Computed values

[TPSS] YGaN2 (R-3m), with the lattice vectors of ScGaN2: harmonic average of the effective mass of holes over crystal directions = 0.694 m₀
[PBE] ordered Ge0.5Si0.5O2 (P321) (remark: doubtful): harmonic average of the effective mass of holes over crystal directions = 2.200 m₀
[r2SCAN] K4MoCO6 (C2) (remark: doubtful): harmonic average of the effective mass of holes over crystal directions = 3.284 m₀
[PBEsol] 14H-silicon carbide, -3% biaxial strain parallel to (10-10): harmonic average of the effective mass of holes over crystal directions = 0.709 m₀, average in-plane stress (tensile positive) = -17.96 GPa [expt.: unstrained SiC (4H, P63mc): hole mass = 1 m_e (300 K)]
[PBE] cubic potassium hexabromoplatinate, +3.6% [110]/[001] shear strain (remark: doubtful): harmonic average of the effective mass of holes over crystal directions = 1.225 m₀
[rev-vdW-DF2] InGaAlP3 (Cm), -0.8% biaxial strain parallel to (100): harmonic average of the effective mass of holes over crystal directions = 0.254 m₀
[PBEsol] ordered Sn0.5Si0.25Ge0.25O2 (Immm), -0.75% biaxial strain parallel to (001): harmonic average of the effective mass of holes over crystal directions = 1.336 m₀, E_strain = 2.726 meV atom⁻¹, average in-plane stress (tensile positive) = -5.200 GPa
[LAK] ordered SnHf0.5Ti0.5O3 (Amm2), -2.4% [001] uniaxial strain: harmonic average of the effective mass of holes over crystal directions = 0.506 m₀
[PBE] AgAl5Se8 (F-43m), -4.5% equibiaxial strain in (001), other strain components zero: harmonic average of the effective mass of holes over crystal directions = 0.653 m₀, E_strain = 44.16 meV atom⁻¹, average in-plane stress (tensile positive) = -7.852 GPa
[PBE] ordered In0.75Ga0.25S, atomically thin sheet, both in-plane lattice constants changed by -0.5%: harmonic average of the effective mass of holes over crystal directions = 3.286 m₀
[PBEsol] GeSi2O6 (C2), +1.6% [100] uniaxial strain (remark: doubtful): harmonic average of the effective mass of holes over crystal directions = 3.155 m₀
[PBE] ordered Zr0.5Ti0.5O2 (P21/m), under 15 GPa (remark: doubtful): harmonic average of the effective mass of holes over crystal directions = 1.177 m₀
[LDA] ordered In0.5Ga0.5S (R3m), -2% biaxial strain parallel to (0001): harmonic average of the effective mass of holes over crystal directions = 0.309 m₀, E_strain = 6.851 meV atom⁻¹, average in-plane stress (tensile positive) = -2.510 GPa
[PBEsol] LaCu2AlO4 (C2/m), under 2.5 GPa (remark: doubtful): harmonic average of the effective mass of holes over crystal directions = 2.869 m₀
[r2SCAN] Sr2TiSnO6 (Amm2): harmonic average of the effective mass of holes over crystal directions = 1.194 m₀
[PBEsol] ordered GeS0.5Te0.5 (Cm) (remark: doubtful: the gap is so narrow that the bands may be inverted): harmonic average of the effective mass of holes over crystal directions = 0.077 m₀
[optB88-vdW] TiWO5 (Pm), +2% equibiaxial strain in (001), other strain components zero: harmonic average of the effective mass of holes over crystal directions = 1.992 m₀
[PBEsol] LaHfNO2 (Pmma): harmonic average of the effective mass of holes over crystal directions = 0.580 m₀
[r2SCAN] MgAl2SiO6 (P-3m1), -1.5% biaxial strain parallel to (0001): harmonic average of the effective mass of holes over crystal directions = 1.254 m₀
[optB88-vdW] Cd3Zn3SSe5 (P3m1): harmonic average of the effective mass of holes over crystal directions = 0.225 m₀
[PBE] Ta2O5 (tantala) (Pmm2), +1% biaxial strain parallel to (100): harmonic average of the effective mass of holes over crystal directions = 1.940 m₀, E_strain = 3.431 meV atom⁻¹, average in-plane stress (tensile positive) = 4.526 GPa
[PBE] SnSSe (C2/m): harmonic average of the effective mass of holes over crystal directions = 0.749 m₀
[LDA] ordered GeS0.25Se0.5Te0.25 (Pm): harmonic average of the effective mass of holes over crystal directions = 0.515 m₀
[PBE] ordered FeGa1.5Al1.5 (P2/m), +1.5% biaxial strain parallel to (001) (remark: doubtful): harmonic average of the effective mass of holes over crystal directions = 1.253 m₀
[PBEsol] Bi2FeAlO6 (R-3), -1% biaxial strain in the (0001) plane (remark: doubtful): harmonic average of the effective mass of holes over crystal directions = 3.447 m₀
[LDA] MgTiO3 (magnesium titanate) (Cm) (remark: doubtful): harmonic average of the effective mass of holes over crystal directions = 1.990 m₀
[WC] matlockite (PbFCl) (P4/nmm), +1.5% biaxial strain in the (001) plane: harmonic average of the effective mass of holes over crystal directions = 1.451 m₀
[PBE+D3] Cs2BaPbI6 (P4/mmm): harmonic average of the effective mass of holes over crystal directions = 0.241 m₀
[PBEsol] ordered Si0.5Ge2.5N4 (Pm), +3% biaxial strain parallel to (001): harmonic average of the effective mass of holes over crystal directions = 1.354 m₀
[PBE] Na4SnS4 (P-421c), +1% uniaxial strain along [110]: harmonic average of the effective mass of holes over crystal directions = 1.086 m₀, E_strain = 0.122 meV atom⁻¹, axial stress under uniaxial loading (tensile positive) = 0.274 GPa
[SCAN] Sc2InGaAl2N6 (P1): harmonic average of the effective mass of holes over crystal directions = 0.654 m₀
[PBE+D3(BJ)] tetragonal germanium disulfide (I-42d), -1% biaxial strain parallel to (110): harmonic average of the effective mass of holes over crystal directions = 0.570 m₀, E_strain = 0.784 meV atom⁻¹, average in-plane stress (tensile positive) = -0.529 GPa